First-principles data

GaRhRuZr (No. 216); MS-B86bl; D(E) averaged from about 0.4 eV below to about 0.4 eV above EF 0.145 states/eV per atom
niobium diselenide (No. 194), Cu dopant on a Nb site (site 2 of 2), 1 out of 12; r²SCAN+rVV10; D(E) averaged from about 0.4 eV below to about 0.4 eV above EF 0.626 states/eV per atom
Al₃Ni₃Ru₂Si₂ (No. 38); r²SCAN; D(E) averaged from about 0.4 eV below to about 0.4 eV above EF 0.311 states/eV per atom; G_VRH 102.8 GPa; VRH Young's modulus 265.2 GPa; Hill-averaged Poisson ratio 0.290; longitudinal wave velocity of the polycrystalline aggregate 6.973 km s⁻¹; polycrystalline shear wave velocity 3.793 km s⁻¹
Ti2NbGe2 (P4/mbm), neutral Nb vacancy, 40-atom cell; GGA-PBEsol; D(E) averaged from about 0.4 eV below to about 0.4 eV above EF 0.603 states/eV per atom